Calculated properties

| Crystal | Symmetry | System | Theory | Remark | Calculated smallest direct gap [eV] | measured |
|---|---|---|---|---|---|---|
| K2 O5 S1 Se1 | P1 | - | GW (G0W0@HSE06) | - | 7.622 | - |
| Br4 I2 Nb1 O2 Ta1 | Cm | uniaxially strained by +1.6% along [001], zero transverse strain | HSEsol | - | 1.777 | - |
| tetragonal platinum(II) sulfide | - | - | DFT (r2SCAN) | doubtful | 0.790 | band gap = 0.64 eV (tetragonal, B17, polycrystal, thermal gap, p-type) |
| NiAs-type magnesium selenide | P6₃/mmc | biaxially strained by -1.5% in the (0001) plane | MS0 | - | 3.558 | unstrained MgSe (zincblende, F-43m): band gap = 4.0 eV |
| ordered Hg₀.₅Zn₀.₅S | Pna2₁ | (001) plane strained biaxially by +2%, remaining dimensions unchanged | DFT (r2SCAN) | - | 1.006 | - |
| Hf1 O4 Sn1 | Pmn2₁ | - | hybrid DFT (HSE06) | - | 4.110 | - |
| K2 Li1 Nb1 O4 | I4̄ | - | MVS | - | 5.615 | - |
| Cd3 S2 Se1 | R3m | - | DFT (r2SCAN) | - | 1.228 | - |